At the WC level, WTaCSi (R3m) shows a D(E) averaged from about 0.2 eV below to about 0.2 eV above EF of 0.724 states/eV per atom and an average Fermi velocity of 4.189 10⁵ m/s.